Computed values

Formula, Space group, measured, Theory, Result
trigonal cesium lithium iridium chloride (Cs₂LiIrCl₆), P3̄m1, -, r²SCAN+rVV10, crystal density 4.31 g/cm³; energy relative to competing phases -44 meV/atom; cohesive energy per atom 3.62 eV/atom
tetragonal cesium potassium nickel fluoride (Cs₂KNiF₆), I4/mmm, -, r²SCAN+U, crystal density 4.46 g/cm³
monoclinic Pt-Cu-Al compound PtCuAl, P2/m, -, DFT-r2SCAN, crystal density 11.72 g/cm³; cohesive energy per atom 5.04 eV/atom; density of states at the Fermi level 0.303 per eV per atom
cubic europium yttrium oxide (EuY₂O₄), Fd3̄m, -, DFT-r2SCAN, crystal density 5.67 g/cm³; energy relative to competing phases 25 meV/atom; cohesive energy per atom 6.72 eV/atom
cubic KAu (potassium auride), Fm3̄m, -, r²SCAN+rVV10, crystal density 5.55 g/cm³; energy relative to competing phases 127 meV/atom; cohesive energy per atom 2.51 eV/atom
tetragonal potassium indium iodide (KInI₄), I4₁/amd, -, DFT-r2SCAN, crystal density 3.47 g/cm³; energy relative to competing phases 34 meV/atom; cohesive energy per atom 2.38 eV/atom
monoclinic rubidium tungsten molybdenum sulfide (RbWMo₂S₃), Pm, -, r²SCAN+rVV10, crystal density 6.04 g/cm³; energy relative to competing phases 20 meV/atom; cohesive energy per atom 5.22 eV/atom
CoReO4, Cmmm, -, DFT-r2SCAN, crystal density 8.25 g/cm³; energy relative to competing phases 66 meV/atom; cohesive energy per atom 5.46 eV/atom; density of states at the Fermi level 0.04 per eV per atom
Pd3Pb2Te, Cmcm, -, DFT-r2SCAN, crystal density 10.86 g/cm³; energy relative to competing phases 34 meV/atom; cohesive energy per atom 3.71 eV/atom; density of states at the Fermi level 0.44 per eV per atom
LaNi4Be, P6/mmm, -, DFT-r2SCAN, crystal density 7.90 g/cm³; energy relative to competing phases 32 meV/atom; cohesive energy per atom 4.69 eV/atom; density of states at the Fermi level 0.52 per eV per atom
orthorhombic SrFeSi₂O₆, Cmcm, -, r²SCAN+U, crystal density 3.37 g/cm³; energy relative to competing phases 29 meV/atom
Ti6InTe, Pm-3, -, DFT-PBE, crystal density 6.15 g/cm³; energy relative to competing phases 29 meV/atom; cohesive energy per atom 4.78 eV/atom; density of states at the Fermi level 1.56 per eV per atom
LiMoO2, P21/m, -, DFT-r2SCAN, crystal density 6.12 g/cm³; cohesive energy per atom 5.31 eV/atom; density of states at the Fermi level 0.11 per eV per atom
Lu2Zn17, R-3m, -, DFT-PBE, crystal density 8.07 g/cm³; energy relative to competing phases -18 meV/atom; cohesive energy per atom 1.63 eV/atom; density of states at the Fermi level 0.23 per eV per atom
β-MnO2, P42/mnm, "density = 5.03 g/cm³ (pyrolusite, 298 K)", r²SCAN+U+rVV10, crystal density 5.25 g/cm³; energy relative to competing phases -76 meV/atom
cubic Li-Mg-Tl compound Li₂MgTl, F4̄3m, -, DFT-PBE, crystal density 5.00 g/cm³; energy relative to competing phases -33 meV/atom; cohesive energy per atom 1.89 eV/atom; density of states at the Fermi level 0.293 per eV per atom